Simulation summary

With EAM (force field), we obtain for the (001) face of intermetallic CoNi (Fd-3m) (thickness t = 5.2 Å) a surface energy of 2.0 J/m2.

With PBE+SOC, we obtain for TaNbTe4Se4 (P2) (remark: doubtful: it includes the strain energy of another functional's geometry) an energy of mixing from TaNbTe8 and TaNbSe8 in the P422 structure of -6.497 meV/atom.

Calculations on the (110) face of intermetallic TaWMo2 (Fm-3m) (thickness t = 4.5 Å) with DFT-PBE yield a density of states within about 0.2 eV of the Fermi level of 0.984 states/eV per atom.

With DFT-PBEsol, we obtain for a neutral Hf-on-Zr antisite in HfZr2Ti2N5 (C2/m) (30-atom cell, from the pure elements) a defect formation energy of 0.0 eV.

With DFT-PBEsol, we obtain for a slab cut parallel to the (001) plane of Sr2FeO4 (strontium iron oxide) (around 12 Å in thickness, indices relative to the ordered structure's axes, outermost Sr exchanged for Cd) a net moment of 0.5 μB/atom.

With r2SCAN+D4, we obtain for a neutral Sb_K center in K2Sb4S7 (C2/c) (supercell size: 26 atoms) a calculated gap between filled and empty levels of 0.000 eV.

Calculations on a two-dimensional structure of Bi2Te2Se (R3m) (number of layers: 2) with r2SCAN+D3(BJ) (remark: doubtful) yield an ionization energy of 5.8 eV.

With HSEsol, we obtain for a two-dimensional structure of 3R-MoSSe (number of layers: 3) a calculated smallest direct gap of 1.186 eV.

Calculations on Si2GeO6 (C2) with DFT-PBE yield a calculated widest gap near the Fermi level of 4.565 eV and a calculated gap between filled and empty levels of 4.565 eV.

Calculations on the (010) face of Ga2AsSb (Pmc2_1) (thickness t = 14.6 Å) with vdW-DF-cx yield an electron affinity of 4.2 eV.

With DFT-PBEsol, we obtain for the (100) surface of FeCoAs2 (Pmn21) (6.8 Å film) (remark: doubtful) a mean distance to the nearest neighbour of 2.266 Å, a distance between the film's outermost nuclei of 5.292 Å and a shortest distance between two atoms of 2.240 Å.

Calculations on intermetallic LaYAl6 (P-6m2) with DFT-PBEsol yield a volume of 20 Å³/atom.

With DFT-PBE, we obtain for CaCrO4 (I41/amd) a calculated band gap of 2.2 eV.

With optB88-vdW, we obtain for the (110) face of intermetallic Ti4AgCu (P4/mmm) (thickness t = 6.2 Å) (remark: doubtful: it includes the strain energy of another functional's geometry) a surface energy of 2.1 J/m2.

Calculations on a neutral S_Se center (site 1 of 2) in InGa3Se2S2 (P3m1) (32-atom cell, chemical potentials of the pure elements) with r2SCAN+D3(BJ) yield a defect formation energy of -0.3 eV.

Calculations on the (10-11) surface of In2S3 (R-3c) (5.5 Å film) with DFT-PBE yield a surface energy of 0.3 J/m2.